## NbC (Fm-3m), interstitial O, another low site, O takes a site of C and pushes that atom out, O next to 6 Nb and 1 C, host C displaced off the lattice sites, 0.36 Å from the nearest ideal C site
r²SCAN results
remark: rough, from a coarse k-mesh
relaxation volume: 10.4 Å³

## diffusion of the interstitial O along the coincidence interface of NiAl(110) with two sheets of graphene, graphene strained by 0.8% and -1.2% to fit a 9:20 surface-cell match at 30° rotation
RPBE+D4 results
remark: the same calculation in r2SCAN missed its lab check; an idealized interface
migration barrier (along [001]): 0.90 eV
migration barrier (along [1-10]): 0.90 eV
migration barrier in the easiest direction minus the bulk's: 0.83 eV
migration barrier in the easiest direction minus the bulk's, plus the segregation energy: -1.82 eV

## gaseous SnCl3(O2CH), name: trichloro(formato)tin
binary-encounter-Bethe (BEB) theory on G0W0 levels//ωB97X-D3(BJ) results
remark: not checked against measurements
total electron-impact ionization cross section at 100 eV: 17.3 Å²
total electron-impact ionization cross section at 200 eV: 13.8 Å²
total electron-impact ionization cross section at 500 eV: 8.08 Å²
total electron-impact ionization cross section at 1000 eV: 4.89 Å²

## monoclinic HfO₂ (P2₁/c), carbon at the oxygen position adjacent to the lithium interstitial, charge -1, on the O site with 4 Hf at 2.14 to 2.25 Å, atom: Hf with 6 O at 2.11 to 2.31 Å, 1 C at 2.13 Å and 1 Li at 2.40 Å, 2.1 Å from the defect
PBEsol ΔSCF on r2SCAN geometries results
remark: such values missed their lab check, which had only other elements; the frozen core may make Hf's shifts 10 to 20% too large
core-level Hf 4f binding-energy shift (relative to the perfect crystal): -1.15 eV

## sinoite (Si₂N₂O), aluminum at the silicon position adjacent to boron at the silicon position, charge 0, spin 1, about C1 symmetry, nucleus: Si with 1 O at 1.60 Å and 3 N at 1.70 to 1.81 Å, 4.29 Å from the atom with the most spin
r2SCAN on HSE06 geometries results
remark: the isotropic part lacks core polarization
isotropic ²⁹Si hyperfine coupling a: 13.0 MHz
axial ²⁹Si hyperfine coupling b (A∥ = a + 2b): 0.25 MHz

## bare Mo(110) surface, ordered monolayer of the carboxylic acid C12H25NO2 (R-COOH → RCOO* + ½ H2, R = 11-aminoundecyl), grafting density 4.77 molecules/nm², 1 per simulation cell
rev-vdW-DF2 results
remark: not checked against measurements
work function of the uncoated surface: 4.83 eV

## the aqueous cleavage of the Si-Ge bond of SiH2(GeH3)-GeH3 (a cluster model of SiGe) by HF with H3O⁺, 3 further explicit waters, etchant at 1 mol/L, its parts already together, associative path
PBE0-D3(BJ)/SMD//B3LYP-D4 results
remark: this method missed its lab check
Gibbs energy of the reactant complex relative to the separated reactants (25 °C): 24.8 kJ/mol
Gibbs energy of the first intermediate relative to the separated reactants (adduct, 25 °C): 112.4 kJ/mol
Gibbs energy of the second intermediate relative to the separated reactants (with the bond broken and a new group on the center, 25 °C): 136.7 kJ/mol
Gibbs energy of the product complex relative to the separated reactants (25 °C): -17.5 kJ/mol

## (101)-oriented alpha-cristobalite SiO₂ with 4.9 Q3 Si-OH surface sites per nm², gain peak (mostly the antisymmetric deformation of CH3 bonded to C) in the infrared difference spectrum (after less before, reacting groups only, field normal to the surface, 20 cm-1 line width) of the step O-HfCl3* + tBuOH → O-HfCl2(OtBu)* + HCl (earlier: HfCl4 binds at O-H and loses Cl as HCl), cell area 1.6 nm²
r2SCAN+rVV10 results
remark: not checked against measurements; the product may have lower forms
infrared intensity gained (per cell, as that of one line of the same height): 5.7 km/mol

## indium zinc oxide (amorphous, 1 In per 2 Zn), O atom (neighbours Zn at 1.91 Å (which has 4 O), Zn at 1.94 Å (4 O), Zn at 1.97 Å (4 O), Zn at 2.01 Å (4 O)), quenched structure 2, no defects, broadening of 1 eV, energy axis shifted so the ZnO peak matches experiment
r2SCAN with half a core hole results
remark: such values missed their lab check; a learned potential made the glass
onset of the O K-edge absorption (where the cross-section reaches 0.25 Mb): 532.62 eV
centroid of the O K-edge absorption (over 528 to 548 eV): 539.13 eV
peak energy of the O K-edge absorption (1st of 3 peaks): 535.3 eV
peak energy of the O K-edge absorption (2nd of 3 peaks): 537.1 eV
peak energy of the O K-edge absorption (3rd of 3 peaks): 544.4 eV

## non-polar orthorhombic (Pbcn) HfO2 with Sr on 6.25% of the cation sites and Ta on 12.5% of the cation sites, stress-free, one quasi-random Hf26Ta4Sr2O64 cell
r²SCAN results
remark: not checked against measurements
energy relative to the polar Pca21 phase: -14.1 meV per formula unit

## rutile GeO₂ (P4₂/mnm), silver at the germanium position, charge 0, spin 1/2, about D2h symmetry, nucleus: Ge with 6 O at 1.82 to 1.92 Å, 3.48 Å from the atom with the most spin, mean of 4 alike
r2SCAN on HSE06 geometries results
remark: the isotropic part lacks core polarization
isotropic ⁷³Ge hyperfine coupling a: -1.51 MHz
axial ⁷³Ge hyperfine coupling b (A∥ = a + 2b): -0.38 MHz

## (Mg, Ta)-codoped t-Hf₀.₅Zr₀.₅O₂ (P42/nmc) with dopants on 3.12% and 6.25% of cation sites, respectively, zero stress, one Zr₁₅Hf₁₄Ta₂MgO₆₄ special quasirandom structure (SQS)
LDA results
remark: not checked against measurements
shortest edge of the pseudocubic cell: 5.009 Å
middle edge of the pseudocubic cell: 5.011 Å
longest edge of the pseudocubic cell: 5.105 Å

## alpha-Al₂O₃ (R3̄c), tungsten interstitial, spin state with total moment 1 μB for defect charge +5 and 0 μB for defect charge +4
HISS results
remark: one charge is never the lowest (negative U); the same atoms are lower as another defect; it has rearranged away from the named sites; an unsure charge correction
mass-weighted displacement ΔQ between the charge states (+5/+4): 4.83 amu^½ Å
largest displacement of an atom between the charge states (+5/+4): 0.86 Å

## zinc-blende GaAs, gold at the gallium position, charge -2, atom: As with 3 Ga at 2.41 Å and 1 Au at 2.48 Å, 2.5 Å from the defect
PBEsol ΔSCF on r2SCAN geometries results
remark: such values missed their lab check; one k-point can split like atoms by about 0.3 eV
core-level As 3d binding-energy shift (relative to the perfect crystal): -0.79 eV

## TiBr* → Ti* + Br* on Al₃Ti(110), Al termination, Al(CH₃) precoverage 5.7 nm⁻², surface cell area 1.4 nm²
harmonic transition-state theory on optB88-vdW//rev-vdW-DF2 results
remark: the same calculation in rev-vdW-DF2 missed its lab check on clean surfaces' barriers; the layer rearranges into a lower form than its reference; the layer has a lower arrangement that the search missed; the barrier may be too high, as the path starts above the reactants' lowest state; the saddle has no imaginary mode on a rigid slab; counts from the reactant's rearranged layer; the top may be too high, as its layer is in a higher form than the reactant's; the search may have missed a lower arrangement of the layer
log10 of the forward rate constant in s⁻¹ (200 °C): -2.6
log10 of the forward rate constant in s⁻¹ (300 °C): 0.0
log10 of the forward rate constant in s⁻¹ (400 °C): 1.9

## reaction Ru(Me-amd)2(CO)2* + O* → Ru(CH3NC(CH3)NCH2)(Me-amd)(CO)2* + OH* on Ru(0001) precovered with 5.0 O per nm², 1.59 nm² cell, Me-amd: N,N'-dimethylacetamidinate
RPBE//rev-vdW-DF2 results
remark: the clean surface was searched harder than the layer; the clean surface's cell may differ in width
energy of the transition state less that on the clean surface, both relative to the gas: 1.82 eV